[Boltzmann equation in PBEsol] chalcopyrite BeSiN2 [I-42d], temperature: 300: directionally averaged lattice thermal conductivity κ_l at room temperature from the phonon BTE with PBEsol force constants = 184.69 W/(m·K), lowest directional κ_L at room temperature from the PBEsol phonon Boltzmann transport equation = 173.01 W/(m·K), PBEsol-BTE phonon thermal conductivity anisotropy factor (maximum/minimum) at room temperature = 1.20, mean relative phonon linewidth at room temperature (BTE, PBEsol) = 0.14 %, relative contribution of phonon coherences to the lattice thermal conductivity at room temperature (BTE, PBEsol) = 0.33 %
[Boltzmann equation in PBEsol] rhombohedral ZnGa4ON4 [R3m], temperature: 300, grain: 20: directionally averaged lattice thermal conductivity κ_l at room temperature from the phonon BTE with PBEsol force constants = 69.95 W/(m·K), lowest directional κ_L at room temperature from the PBEsol phonon Boltzmann transport equation = 48.45 W/(m·K), PBEsol-BTE phonon thermal conductivity anisotropy factor (maximum/minimum) at room temperature = 1.67, mean relative phonon linewidth at room temperature (BTE, PBEsol) = 0.48 %, relative contribution of phonon coherences to the lattice thermal conductivity at room temperature (BTE, PBEsol) = 0.15 %, mean phonon thermal conductivity κ_ph at room temperature and 20 nm grain size from the Boltzmann transport equation with PBEsol force constants = 11.23 W/(m·K)
[Boltzmann equation in PBEsol] tetragonal CdSbP [P4_122], temperature: 300: directionally averaged lattice thermal conductivity κ_l at room temperature from the phonon BTE with PBEsol force constants = 1.69 W/(m·K), lowest directional κ_L at room temperature from the PBEsol phonon Boltzmann transport equation = 1.18 W/(m·K), PBEsol-BTE phonon thermal conductivity anisotropy factor (maximum/minimum) at room temperature = 2.31, mean relative phonon linewidth at room temperature (BTE, PBEsol) = 3.04 %, relative contribution of phonon coherences to the lattice thermal conductivity at room temperature (BTE, PBEsol) = 7.64 %
[Boltzmann equation in PBEsol] alpha-Al2O3 [R-3c], temperature: 300: directionally averaged lattice thermal conductivity κ_l at room temperature from the phonon BTE with PBEsol force constants = 34.68 W/(m·K), lowest directional κ_L at room temperature from the PBEsol phonon Boltzmann transport equation = 33.69 W/(m·K), PBEsol-BTE phonon thermal conductivity anisotropy factor (maximum/minimum) at room temperature = 1.09, mean relative phonon linewidth at room temperature (BTE, PBEsol) = 0.75 %, relative contribution of phonon coherences to the lattice thermal conductivity at room temperature (BTE, PBEsol) = 1.85 % [experiment: thermal conductivity = 30 W/(m K) (sapphire (α), 300 K)]
[Boltzmann equation in PBEsol] CuHgInTe3 [P2221], temperature: 300 (remark: without scattering by electrons): directionally averaged lattice thermal conductivity κ_l at room temperature from the phonon BTE with PBEsol force constants = 1.52 W/(m·K), lowest directional κ_L at room temperature from the PBEsol phonon Boltzmann transport equation = 1.14 W/(m·K), PBEsol-BTE phonon thermal conductivity anisotropy factor (maximum/minimum) at room temperature = 1.51
[Boltzmann equation in PBEsol] rhombohedral LuCuO2 [R-3m], temperature: 300: directionally averaged lattice thermal conductivity κ_l at room temperature from the phonon BTE with PBEsol force constants = 13.89 W/(m·K), lowest directional κ_L at room temperature from the PBEsol phonon Boltzmann transport equation = 12.99 W/(m·K), PBEsol-BTE phonon thermal conductivity anisotropy factor (maximum/minimum) at room temperature = 1.21, mean relative phonon linewidth at room temperature (BTE, PBEsol) = 2.09 %, relative contribution of phonon coherences to the lattice thermal conductivity at room temperature (BTE, PBEsol) = 0.83 %
[Boltzmann equation in PBEsol] trigonal Al2WO6 [P-31m], temperature: 300, grain: 20: directionally averaged lattice thermal conductivity κ_l at room temperature from the phonon BTE with PBEsol force constants = 22.81 W/(m·K), lowest directional κ_L at room temperature from the PBEsol phonon Boltzmann transport equation = 21.49 W/(m·K), PBEsol-BTE phonon thermal conductivity anisotropy factor (maximum/minimum) at room temperature = 1.18, mean relative phonon linewidth at room temperature (BTE, PBEsol) = 0.86 %, relative contribution of phonon coherences to the lattice thermal conductivity at room temperature (BTE, PBEsol) = 1.67 %, mean phonon thermal conductivity κ_ph at room temperature and 20 nm grain size from the Boltzmann transport equation with PBEsol force constants = 7.67 W/(m·K)
[Boltzmann equation in PBEsol] tetragonal La2Be2SiO7 [P-42_1m], temperature: 300: directionally averaged lattice thermal conductivity κ_l at room temperature from the phonon BTE with PBEsol force constants = 7.52 W/(m·K), lowest directional κ_L at room temperature from the PBEsol phonon Boltzmann transport equation = 7.25 W/(m·K), PBEsol-BTE phonon thermal conductivity anisotropy factor (maximum/minimum) at room temperature = 1.11, mean relative phonon linewidth at room temperature (BTE, PBEsol) = 1.84 %, relative contribution of phonon coherences to the lattice thermal conductivity at room temperature (BTE, PBEsol) = 6.99 %
[Boltzmann equation in PBEsol] trigonal ScAlTeO6 [P312], temperature: 300: directionally averaged lattice thermal conductivity κ_l at room temperature from the phonon BTE with PBEsol force constants = 12.26 W/(m·K), lowest directional κ_L at room temperature from the PBEsol phonon Boltzmann transport equation = 9.96 W/(m·K), PBEsol-BTE phonon thermal conductivity anisotropy factor (maximum/minimum) at room temperature = 1.35, mean relative phonon linewidth at room temperature (BTE, PBEsol) = 0.97 %, relative contribution of phonon coherences to the lattice thermal conductivity at room temperature (BTE, PBEsol) = 1.61 %
[Boltzmann equation in PBEsol] wurtzite GeSi [P6_3mc], temperature: 300: directionally averaged lattice thermal conductivity κ_l at room temperature from the phonon BTE with PBEsol force constants = 90.79 W/(m·K), lowest directional κ_L at room temperature from the PBEsol phonon Boltzmann transport equation = 81.95 W/(m·K), PBEsol-BTE phonon thermal conductivity anisotropy factor (maximum/minimum) at room temperature = 1.16, mean relative phonon linewidth at room temperature (BTE, PBEsol) = 0.19 %, relative contribution of phonon coherences to the lattice thermal conductivity at room temperature (BTE, PBEsol) = 0.04 %
[Boltzmann equation in PBEsol] tetragonal SrPb4Se5 [I4/m], temperature: 300: directionally averaged lattice thermal conductivity κ_l at room temperature from the phonon BTE with PBEsol force constants = 1.50 W/(m·K), lowest directional κ_L at room temperature from the PBEsol phonon Boltzmann transport equation = 1.37 W/(m·K), PBEsol-BTE phonon thermal conductivity anisotropy factor (maximum/minimum) at room temperature = 1.28, mean relative phonon linewidth at room temperature (BTE, PBEsol) = 5.55 %, relative contribution of phonon coherences to the lattice thermal conductivity at room temperature (BTE, PBEsol) = 16.15 %
[Boltzmann equation in PBEsol] α-aluminum fluoride [R-3c], temperature: 300, grain: 20: directionally averaged lattice thermal conductivity κ_l at room temperature from the phonon BTE with PBEsol force constants = 16.60 W/(m·K), lowest directional κ_L at room temperature from the PBEsol phonon Boltzmann transport equation = 15.14 W/(m·K), PBEsol-BTE phonon thermal conductivity anisotropy factor (maximum/minimum) at room temperature = 1.29, mean relative phonon linewidth at room temperature (BTE, PBEsol) = 1.29 %, relative contribution of phonon coherences to the lattice thermal conductivity at room temperature (BTE, PBEsol) = 3.55 %, mean phonon thermal conductivity κ_ph at room temperature and 20 nm grain size from the Boltzmann transport equation with PBEsol force constants = 10.54 W/(m·K) [experiment: AlF3 (phase not stated): thermal conductivity = 0.31 W/(m K) (cross-plane, 0.194-0.544 um film on sapphire)]
[Boltzmann equation in PBEsol] monoclinic Al2SnO5 [Cm], temperature: 300, grain: 20: directionally averaged lattice thermal conductivity κ_l at room temperature from the phonon BTE with PBEsol force constants = 20.40 W/(m·K), lowest directional κ_L at room temperature from the PBEsol phonon Boltzmann transport equation = 10.20 W/(m·K), PBEsol-BTE phonon thermal conductivity anisotropy factor (maximum/minimum) at room temperature = 3.32, mean relative phonon linewidth at room temperature (BTE, PBEsol) = 1.05 %, relative contribution of phonon coherences to the lattice thermal conductivity at room temperature (BTE, PBEsol) = 1.11 %, mean phonon thermal conductivity κ_ph at room temperature and 20 nm grain size from the Boltzmann transport equation with PBEsol force constants = 7.06 W/(m·K)
[Boltzmann equation in PBEsol] monoclinic Tl2AgAl3Si3O12 [Cc], temperature: 300: directionally averaged lattice thermal conductivity κ_l at room temperature from the phonon BTE with PBEsol force constants = 0.96 W/(m·K), lowest directional κ_L at room temperature from the PBEsol phonon Boltzmann transport equation = 0.89 W/(m·K), PBEsol-BTE phonon thermal conductivity anisotropy factor (maximum/minimum) at room temperature = 1.21, mean relative phonon linewidth at room temperature (BTE, PBEsol) = 4.05 %, relative contribution of phonon coherences to the lattice thermal conductivity at room temperature (BTE, PBEsol) = 48.90 %
[Boltzmann equation in PBEsol] orthorhombic TlPbTa3TeO10F2 [P2_12_12_1], temperature: 300: directionally averaged lattice thermal conductivity κ_l at room temperature from the phonon BTE with PBEsol force constants = 0.70 W/(m·K), lowest directional κ_L at room temperature from the PBEsol phonon Boltzmann transport equation = 0.61 W/(m·K), PBEsol-BTE phonon thermal conductivity anisotropy factor (maximum/minimum) at room temperature = 1.25, mean relative phonon linewidth at room temperature (BTE, PBEsol) = 6.61 %, relative contribution of phonon coherences to the lattice thermal conductivity at room temperature (BTE, PBEsol) = 81.74 %
[Boltzmann equation in PBEsol] monoclinic Rb2GaAlSn4 [Cc], temperature: 300: directionally averaged lattice thermal conductivity κ_l at room temperature from the phonon BTE with PBEsol force constants = 0.50 W/(m·K), lowest directional κ_L at room temperature from the PBEsol phonon Boltzmann transport equation = 0.35 W/(m·K), PBEsol-BTE phonon thermal conductivity anisotropy factor (maximum/minimum) at room temperature = 1.67, mean relative phonon linewidth at room temperature (BTE, PBEsol) = 4.69 %, relative contribution of phonon coherences to the lattice thermal conductivity at room temperature (BTE, PBEsol) = 28.44 %